Relaxed structures from a DFT study of Mg on Si's site at the C core of the Lomer edge dislocation in SiC (F-43m)

They can include metastable forms and reference structures, such as a clean host or a free molecule. Learned potentials proposed many of the starting structures, and made any amorphous part.

The defect in the dipole's cell (C280MgSi279, charge +1, net moment 1 μB), relaxed in r2SCAN:
560
Lattice="15.3561 -15.482 -1.5404 15.3562 15.482 1.5401 0 0 12.3218" pbc="T T T"
C 23.544 -3.844 -0.137
Si 15.329 -13.814 0.001
C 16.977 -12.723 0
C 13.929 -12.643 0
Si 15.753 -9.396 0
Si 18.83 -9.444 0
Si 12.74 -9.323 0
Si 9.729 -9.212 0
C 20.429 -8.36 -0.001
C 14.277 -8.267 -0.001
C 17.315 -8.305 -0.001
C 8.188 -8.197 0
C 11.271 -8.211 -0.001
Si 6.648 -5.163 0
Si 9.725 -5.164 -0.001
Si 12.734 -5.075 -0.001
Si 15.73 -4.99 -0.002
Si 18.823 -4.946 0.001
Si 21.965 -4.9 -0.007
Si 25.123 -4.9 -0.006
C 8.188 -4.179 0
C 5.178 -4.06 0.001
C 11.197 -4.06 -0.001
C 14.16 -3.905 -0.001
C 17.208 -3.858 -0.001
C 20.334 -3.788 0.003
C 26.754 -3.788 0.006
Si 7.037 -1.043 0
Si 9.337 -1.043 -0.001
Si 4.186 -0.676 0.001
Si 12.186 -0.675 -0.001
Si 1.141 -0.579 0.002
Si 15.232 -0.578 -0.002
Si 18.329 -0.506 -0.001
Si 28.757 -0.507 0.003
Si 21.479 -0.342 0.014
Si 25.609 -0.341 0.017
C 15.086 -14.897 1.542
Si 14.084 -11.561 1.543
Si 17.131 -11.63 1.541
C 18.762 -10.563 1.54
C 15.67 -10.487 1.541
C 12.678 -10.377 1.54
Si 8.187 -7.185 1.54
Si 11.273 -7.19 1.54
Si 14.289 -7.199 1.539
Si 17.328 -7.192 1.539
Si 20.435 -7.209 1.54
Si 23.544 -7.213 1.54
C 6.64 -6.178 1.54
C 9.735 -6.178 1.54
C 12.778 -6.12 1.539
C 15.786 -6.083 1.539
C 18.866 -6.076 1.539
C 21.983 -6.053 1.54
Si 8.187 -3.177 1.54
Si 5.253 -3.019 1.541
Si 11.121 -3.019 1.539
Si 14.027 -2.821 1.539
Si 17.069 -2.755 1.539
Si 20.218 -2.634 1.539
Si 26.87 -2.635 1.542
Mg 23.544 -2.342 1.544
C 6.772 -2.05 1.541
C 9.603 -2.05 1.539
C 3.939 -1.756 1.541
C 12.436 -1.755 1.539
C 15.442 -1.663 1.539
C 18.505 -1.6 1.538
C 28.582 -1.601 1.541
C 21.55 -1.356 1.538
C 25.539 -1.356 1.54
Si 6.243 1.438 1.541
Si 10.13 1.439 1.54
Si 3.059 1.602 1.541
Si 13.314 1.602 1.539
Si 16.401 1.668 1.539
Si 19.415 1.768 1.538
Si 27.673 1.768 1.541
Si 22.255 2.073 1.538
Si 24.834 2.074 1.542
C 8.188 2.408 1.54
C 4.785 2.654 1.541
C 11.589 2.654 1.54
C 14.754 2.759 1.54
C 17.803 2.838 1.54
C 20.703 3.043 1.54
C 26.386 3.043 1.54
C 23.544 3.32 1.54
Si 6.623 5.943 1.54
Si 9.752 5.943 1.54
Si 12.901 6.038 1.541
Si 15.978 6.086 1.54
Si 18.991 6.159 1.54
Si 22.001 6.271 1.54
C 8.188 7.103 1.539
C 11.302 7.122 1.54
C 14.416 7.176 1.541
C 17.454 7.214 1.541
C 20.46 7.272 1.54
Si 18.997 10.407 1.541
Si 12.909 10.536 1.543
Si 16.001 10.492 1.541
C 14.523 11.623 1.542
C 17.571 11.576 1.541
Si 15.326 -13.815 3.083
C 16.975 -12.723 3.082
C 13.928 -12.643 3.086
Si 15.753 -9.396 3.081
Si 18.83 -9.444 3.081
Si 12.74 -9.323 3.081
Si 9.729 -9.211 3.081
C 20.429 -8.36 3.081
C 14.277 -8.267 3.08
C 17.315 -8.304 3.08
C 8.188 -8.197 3.08
C 11.271 -8.21 3.08
Si 6.648 -5.163 3.081
Si 9.725 -5.164 3.08
Si 12.734 -5.075 3.08
Si 15.73 -4.99 3.079
Si 18.823 -4.946 3.077
Si 21.97 -4.897 3.087
Si 25.118 -4.897 3.089
C 8.188 -4.179 3.08
C 5.178 -4.06 3.081
C 11.197 -4.06 3.079
C 14.16 -3.905 3.079
C 17.208 -3.858 3.078
C 20.334 -3.787 3.075
C 26.753 -3.788 3.077
Si 7.037 -1.043 3.081
Si 9.337 -1.043 3.08
Si 4.186 -0.676 3.082
Si 12.186 -0.675 3.08
Si 1.141 -0.579 3.082
Si 15.232 -0.578 3.079
Si 18.329 -0.506 3.077
Si 28.758 -0.506 3.081
Si 21.479 -0.343 3.063
Si 25.609 -0.343 3.066
C 5.905 0.379 3.081
C 10.469 0.379 3.08
C 2.81 0.519 3.082
C 13.564 0.519 3.08
C 16.645 0.586 3.08
C 19.718 0.707 3.094
C 27.369 0.707 3.097
C 22.725 1.065 3.08
C 24.363 1.065 3.082
Si 8.187 3.579 3.081
Si 4.912 3.762 3.081
Si 11.463 3.762 3.08
Si 14.6 3.852 3.081
Si 17.647 3.921 3.081
Si 20.607 4.093 3.08
Si 26.481 4.093 3.082
Si 23.544 4.281 3.081
C 6.597 4.78 3.081
C 9.778 4.78 3.081
C 12.969 4.919 3.081
C 16.061 4.994 3.082
C 19.054 5.104 3.081
C 22.013 5.266 3.08
C 25.075 5.266 3.081
Si 11.296 8.273 3.082
Si 14.403 8.289 3.081
Si 17.442 8.284 3.081
Si 20.457 8.293 3.08
C 9.749 9.429 3.081
C 12.865 9.405 3.082
C 15.945 9.398 3.082
C 18.953 9.362 3.081
Si 14.662 12.727 3.082
Si 17.703 12.66 3.082
C 16.289 13.818 3.082
C 23.544 -3.839 3.206
C 15.072 -14.903 4.621
Si 14.083 -11.561 4.624
Si 17.129 -11.631 4.622
C 18.761 -10.563 4.621
C 15.669 -10.487 4.622
C 12.678 -10.377 4.621
Si 8.187 -7.184 4.621
Si 11.273 -7.189 4.621
Si 14.289 -7.198 4.62
Si 17.328 -7.192 4.62
Si 20.432 -7.214 4.625
Si 23.544 -7.216 4.624
C 6.64 -6.178 4.621
C 9.735 -6.178 4.62
C 12.778 -6.12 4.62
C 15.786 -6.082 4.62
C 18.865 -6.076 4.619
C 21.974 -6.062 4.631
Si 8.187 -3.176 4.621
Si 5.25 -3.018 4.622
Si 11.123 -3.019 4.62
Si 14.036 -2.821 4.619
Si 17.092 -2.757 4.617
Si 20.254 -2.668 4.611
Si 26.834 -2.668 4.613
Si 23.545 -2.546 4.599
C 6.771 -2.05 4.622
C 9.604 -2.05 4.62
C 3.933 -1.757 4.622
C 12.441 -1.756 4.619
C 15.458 -1.666 4.619
C 18.551 -1.605 4.617
C 28.536 -1.606 4.619
C 21.757 -1.47 4.608
C 25.33 -1.471 4.61
Si 6.242 1.438 4.622
Si 10.131 1.438 4.621
Si 3.057 1.601 4.622
Si 13.316 1.601 4.621
Si 16.404 1.667 4.621
Si 19.417 1.769 4.624
Si 27.671 1.769 4.627
Si 22.254 2.075 4.617
Si 24.835 2.075 4.62
C 8.188 2.407 4.621
C 4.784 2.654 4.622
C 11.59 2.654 4.621
C 14.756 2.758 4.621
C 17.804 2.839 4.625
C 20.703 3.045 4.622
C 26.386 3.045 4.623
C 23.544 3.318 4.621
Si 6.623 5.944 4.621
Si 9.753 5.944 4.622
Si 12.901 6.038 4.622
Si 15.978 6.086 4.622
Si 18.991 6.16 4.62
Si 22.002 6.272 4.621
C 8.188 7.103 4.622
C 11.302 7.122 4.622
C 14.416 7.177 4.622
C 17.454 7.215 4.622
C 20.46 7.272 4.621
Si 18.997 10.408 4.622
Si 12.908 10.536 4.62
Si 16.001 10.492 4.622
C 14.523 11.623 4.621
C 17.571 11.576 4.622
Si 15.319 -13.819 6.162
C 13.919 -12.651 6.161
C 16.97 -12.726 6.161
Si 15.753 -9.395 6.161
Si 18.829 -9.446 6.162
Si 12.74 -9.321 6.161
Si 9.729 -9.209 6.161
C 20.428 -8.362 6.164
C 14.277 -8.266 6.16
C 17.315 -8.304 6.16
C 8.188 -8.196 6.161
C 11.271 -8.209 6.161
Si 6.648 -5.163 6.161
Si 9.726 -5.163 6.161
Si 12.735 -5.074 6.16
Si 15.732 -4.989 6.159
Si 18.822 -4.949 6.158
Si 21.964 -4.888 6.157
Si 25.124 -4.888 6.158
C 8.187 -4.179 6.161
C 5.177 -4.06 6.162
C 11.198 -4.06 6.16
C 14.163 -3.905 6.16
C 17.214 -3.858 6.159
C 20.339 -3.789 6.158
C 26.749 -3.79 6.16
C 23.544 -3.699 6.169
Si 7.037 -1.042 6.162
Si 9.337 -1.042 6.16
Si 4.181 -0.676 6.162
Si 12.191 -0.675 6.16
Si 1.131 -0.581 6.162
Si 15.243 -0.58 6.159
Si 18.35 -0.515 6.157
Si 28.737 -0.516 6.161
Si 21.545 -0.37 6.152
Si 25.544 -0.37 6.155
C 5.902 0.377 6.162
C 10.472 0.378 6.16
C 2.803 0.517 6.162
C 13.571 0.517 6.16
C 16.659 0.579 6.159
C 19.754 0.678 6.16
C 27.333 0.678 6.162
C 22.729 1.065 6.159
C 24.359 1.065 6.161
Si 8.187 3.578 6.162
Si 4.911 3.761 6.162
Si 11.464 3.761 6.161
Si 14.602 3.851 6.161
Si 17.648 3.921 6.163
Si 20.608 4.095 6.16
Si 26.481 4.095 6.162
Si 23.544 4.282 6.161
C 6.597 4.779 6.162
C 9.778 4.779 6.162
C 12.97 4.918 6.162
C 16.062 4.994 6.163
C 19.054 5.105 6.162
C 22.014 5.267 6.161
C 25.075 5.267 6.161
Si 11.3 8.268 6.166
Si 14.404 8.29 6.162
Si 17.442 8.284 6.162
Si 20.457 8.294 6.161
C 9.758 9.419 6.173
C 12.866 9.406 6.162
C 15.945 9.399 6.162
C 18.953 9.362 6.162
Si 14.639 12.724 6.16
Si 17.694 12.661 6.162
C 16.272 13.816 6.161
C 15.072 -14.903 7.702
Si 14.082 -11.561 7.699
Si 17.128 -11.632 7.701
C 18.759 -10.566 7.701
C 15.669 -10.488 7.699
C 12.678 -10.377 7.7
Si 8.187 -7.184 7.701
Si 11.273 -7.189 7.701
Si 14.29 -7.198 7.7
Si 17.328 -7.192 7.7
Si 20.435 -7.209 7.7
Si 23.544 -7.212 7.701
C 6.64 -6.178 7.702
C 9.735 -6.178 7.701
C 12.779 -6.119 7.7
C 15.788 -6.082 7.7
C 18.868 -6.074 7.7
C 21.987 -6.041 7.701
Si 8.187 -3.176 7.701
Si 5.25 -3.018 7.702
Si 11.124 -3.018 7.7
Si 14.038 -2.821 7.7
Si 17.095 -2.758 7.699
Si 20.256 -2.67 7.699
Si 26.832 -2.67 7.702
Si 23.545 -2.532 7.701
C 6.771 -2.05 7.702
C 9.604 -2.05 7.7
C 3.931 -1.757 7.702
C 12.443 -1.756 7.7
C 15.462 -1.667 7.7
C 18.557 -1.609 7.7
C 28.53 -1.61 7.702
C 21.77 -1.477 7.7
C 25.317 -1.477 7.702
Si 6.239 1.436 7.702
Si 10.133 1.437 7.7
Si 3.053 1.599 7.702
Si 13.32 1.6 7.7
Si 16.411 1.663 7.7
Si 19.433 1.756 7.699
Si 27.655 1.756 7.702
Si 22.254 2.076 7.699
Si 24.834 2.076 7.702
C 8.188 2.406 7.701
C 4.782 2.653 7.701
C 11.592 2.652 7.701
C 14.76 2.756 7.701
C 17.813 2.831 7.701
C 20.704 3.044 7.7
C 26.385 3.044 7.701
C 23.544 3.318 7.701
Si 6.622 5.942 7.702
Si 9.753 5.942 7.703
Si 12.902 6.036 7.703
Si 15.978 6.087 7.701
Si 18.991 6.161 7.701
Si 22.002 6.273 7.701
C 8.188 7.102 7.704
C 11.303 7.119 7.705
C 14.416 7.177 7.702
C 17.454 7.215 7.702
C 20.46 7.273 7.701
Si 18.995 10.409 7.702
Si 12.909 10.533 7.701
Si 15.998 10.493 7.702
C 14.517 11.623 7.702
C 17.567 11.576 7.702
Si 15.325 -13.816 9.241
C 16.974 -12.724 9.241
C 13.928 -12.643 9.236
Si 15.753 -9.396 9.24
Si 18.829 -9.446 9.239
Si 12.74 -9.323 9.241
Si 9.729 -9.211 9.241
C 20.428 -8.363 9.237
C 14.277 -8.267 9.24
C 17.315 -8.305 9.24
C 8.188 -8.197 9.241
C 11.271 -8.21 9.241
Si 6.648 -5.163 9.241
Si 9.726 -5.163 9.241
Si 12.735 -5.074 9.24
Si 15.732 -4.989 9.24
Si 18.822 -4.949 9.242
Si 21.964 -4.888 9.244
Si 25.124 -4.888 9.245
C 8.187 -4.179 9.241
C 5.177 -4.06 9.242
C 11.198 -4.06 9.24
C 14.163 -3.905 9.24
C 17.214 -3.858 9.24
C 20.339 -3.789 9.242
C 26.749 -3.79 9.244
C 23.544 -3.7 9.236
Si 7.037 -1.042 9.242
Si 9.337 -1.042 9.24
Si 4.181 -0.676 9.242
Si 12.191 -0.675 9.24
Si 1.131 -0.581 9.243
Si 15.243 -0.58 9.24
Si 18.35 -0.515 9.241
Si 28.737 -0.516 9.244
Si 21.544 -0.369 9.246
Si 25.544 -0.369 9.248
C 5.901 0.377 9.242
C 10.472 0.377 9.241
C 2.803 0.517 9.242
C 13.571 0.517 9.241
C 16.659 0.579 9.241
C 19.754 0.678 9.24
C 27.333 0.678 9.242
C 22.729 1.065 9.24
C 24.359 1.065 9.243
Si 8.187 3.576 9.241
Si 4.91 3.76 9.241
Si 11.465 3.76 9.241
Si 14.603 3.85 9.24
Si 17.649 3.921 9.238
Si 20.608 4.095 9.239
Si 26.48 4.095 9.241
Si 23.544 4.282 9.24
C 6.597 4.777 9.241
C 9.778 4.777 9.241
C 12.972 4.916 9.241
C 16.063 4.994 9.24
C 19.054 5.105 9.241
C 22.014 5.267 9.24
C 25.074 5.267 9.24
Si 11.296 8.273 9.242
Si 14.403 8.29 9.242
Si 17.441 8.285 9.242
Si 20.457 8.294 9.241
C 9.744 9.441 9.242
C 12.864 9.407 9.242
C 15.943 9.399 9.243
C 18.952 9.362 9.242
Si 14.636 12.723 9.243
Si 17.691 12.661 9.242
C 16.269 13.814 9.242
C 15.086 -14.897 10.782
Si 14.084 -11.561 10.78
Si 17.13 -11.63 10.781
C 18.762 -10.563 10.781
C 15.67 -10.487 10.78
C 12.678 -10.377 10.781
Si 8.187 -7.185 10.781
Si 11.273 -7.19 10.781
Si 14.289 -7.199 10.78
Si 17.327 -7.193 10.781
Si 20.431 -7.215 10.776
Si 23.544 -7.217 10.778
C 6.64 -6.178 10.782
C 9.735 -6.178 10.781
C 12.778 -6.12 10.78
C 15.786 -6.083 10.78
C 18.865 -6.076 10.781
C 21.974 -6.063 10.769
Si 8.187 -3.176 10.781
Si 5.25 -3.018 10.782
Si 11.124 -3.018 10.78
Si 14.036 -2.821 10.78
Si 17.092 -2.757 10.782
Si 20.254 -2.668 10.788
Si 26.834 -2.668 10.791
Si 23.545 -2.538 10.8
C 6.771 -2.05 10.782
C 9.604 -2.05 10.78
C 3.933 -1.757 10.783
C 12.441 -1.756 10.781
C 15.458 -1.666 10.781
C 18.552 -1.606 10.782
C 28.535 -1.607 10.785
C 21.758 -1.469 10.792
C 25.33 -1.47 10.794
Si 6.241 1.437 10.781
Si 10.131 1.438 10.78
Si 3.057 1.601 10.782
Si 13.317 1.601 10.78
Si 16.405 1.667 10.779
Si 19.417 1.769 10.774
Si 27.671 1.769 10.777
Si 22.254 2.075 10.781
Si 24.836 2.076 10.785
C 8.188 2.406 10.781
C 4.784 2.653 10.782
C 11.591 2.653 10.781
C 14.757 2.757 10.78
C 17.804 2.839 10.776
C 20.703 3.044 10.779
C 26.386 3.045 10.779
C 23.544 3.318 10.78
Si 6.622 5.941 10.78
Si 9.753 5.942 10.78
Si 12.902 6.036 10.78
Si 15.979 6.086 10.781
Si 18.991 6.16 10.78
Si 22.001 6.272 10.78
C 8.188 7.102 10.779
C 11.303 7.119 10.778
C 14.416 7.176 10.782
C 17.454 7.215 10.782
C 20.46 7.272 10.781
Si 18.995 10.408 10.782
Si 12.909 10.533 10.784
Si 15.999 10.493 10.783
C 14.517 11.623 10.784
C 17.568 11.576 10.783
C 5.905 0.378 12.322
C 10.469 0.379 12.321
C 2.809 0.519 12.323
C 13.565 0.519 12.321
C 16.645 0.586 12.32
C 19.718 0.707 12.305
C 27.369 0.707 12.307
C 22.725 1.066 12.32
C 24.363 1.066 12.322
Si 8.187 3.578 12.321
Si 4.911 3.761 12.322
Si 11.463 3.761 12.321
Si 14.6 3.852 12.321
Si 17.647 3.921 12.319
Si 20.607 4.093 12.32
Si 26.481 4.093 12.322
Si 23.544 4.281 12.32
C 6.597 4.779 12.321
C 9.778 4.779 12.321
C 12.969 4.919 12.321
C 16.061 4.994 12.321
C 19.054 5.104 12.321
C 22.013 5.266 12.321
C 25.075 5.266 12.321
Si 11.301 8.267 12.318
Si 14.404 8.289 12.323
Si 17.442 8.284 12.322
Si 20.457 8.293 12.321
C 9.757 9.419 12.311
C 12.866 9.405 12.323
C 15.945 9.398 12.323
C 18.953 9.362 12.322
Si 14.639 12.724 12.325
Si 17.694 12.661 12.323
C 16.272 13.816 12.324
